Compound  Space group  Theory  Volume [Å3/atom]
ordered NbAs0.25P0.75  P1, triclinic  PET-OMAD-S (machine-learned potential)  16.0